AcCuO2 (R-3m) by r2SCAN+rVV10 -> mass density 6.84 g/cm³, atomisation energy per atom 5.88 eV atom⁻¹
AlCuTi (Cmcm) by r²SCAN -> mass density 5.30 g/cm³, signed distance to the hull of all other phases (positive above) -28 meV/atom, atomisation energy per atom 4.46 eV atom⁻¹, density of states at the Fermi level 0.45 per eV per atom
LuO4Rb2Y (Pmma) by r²SCAN -> mass density 6.23 g/cm³, signed distance to the hull of all other phases (positive above) 2 meV/atom, atomisation energy per atom 5.61 eV atom⁻¹
Ba2Cd3Bi4 (Cmce) by r²SCAN -> mass density 8.28 g/cm³, signed distance to the hull of all other phases (positive above) 14 meV/atom, atomisation energy per atom 2.41 eV atom⁻¹, density of states at the Fermi level 0.33 per eV per atom
B4Ir9La3Pb2 (C2/m), spin-paired calculation by r²SCAN -> mass density 14.61 g/cm³, atomisation energy per atom 6.51 eV atom⁻¹, density of states at the Fermi level 0.32 per eV per atom
EuB2O3F2 (Pnc2) by r²SCAN -> mass density 5.55 g/cm³, signed distance to the hull of all other phases (positive above) 61 meV/atom, atomisation energy per atom 6.18 eV atom⁻¹
AuRbTe (P63/mmc) by r²SCAN -> mass density 6.71 g/cm³, signed distance to the hull of all other phases (positive above) 18 meV/atom, atomisation energy per atom 2.92 eV atom⁻¹, density of states at the Fermi level 0.02 per eV per atom
Zr5Sn3 (P63/mcm) by GGA-PBE -> mass density 7.36 g/cm³, signed distance to the hull of all other phases (positive above) -24 meV/atom, atomisation energy per atom 5.63 eV atom⁻¹, density of states at the Fermi level 0.55 per eV per atom
Ga3Ir3MoTi2 (P63/mcm) by GGA-PBE -> mass density 12.10 g/cm³, signed distance to the hull of all other phases (positive above) 51 meV/atom, atomisation energy per atom 5.72 eV atom⁻¹, density of states at the Fermi level 0.51 per eV per atom
Li3Mn2P3Zn (Imm2) by r2SCAN+rVV10 -> mass density 3.33 g/cm³, signed distance to the hull of all other phases (positive above) 36 meV/atom, atomisation energy per atom 3.36 eV atom⁻¹
TlI (thallium(I) iodide) (Cmcm) by r2SCAN+rVV10 -> mass density 7.20 g/cm³, signed distance to the hull of all other phases (positive above) -326 meV/atom, atomisation energy per atom 2.63 eV atom⁻¹; vs measured: density = 7.09 g/cm³ (yellow), cohesive energy = 425 kJ/mol (heats of formation)
GaGeTe (gallium germanium telluride) (R-3m) by r2SCAN+rVV10 -> mass density 5.39 g/cm³, signed distance to the hull of all other phases (positive above) -1 meV/atom, atomisation energy per atom 3.48 eV atom⁻¹; vs measured: density = 5.46 g/cm³ (rhombohedral, calculated from lattice parameters, X-ray)
Cr3Mg2O8Sc (C2) by r²SCAN -> mass density 4.19 g/cm³, signed distance to the hull of all other phases (positive above) 19 meV/atom, atomisation energy per atom 5.76 eV atom⁻¹
AuLiO2 (C2/m) by r²SCAN -> mass density 8.69 g/cm³, atomisation energy per atom 3.61 eV atom⁻¹
Rh4Si7Y4 (Cmcm) by r²SCAN -> mass density 6.02 g/cm³, signed distance to the hull of all other phases (positive above) 37 meV/atom, density of states at the Fermi level 0.41 per eV per atom
GeMn2Rh3 (P-3m1) by r²SCAN -> mass density 9.86 g/cm³, signed distance to the hull of all other phases (positive above) -18 meV/atom, atomisation energy per atom 5.02 eV atom⁻¹, density of states at the Fermi level 0.25 per eV per atom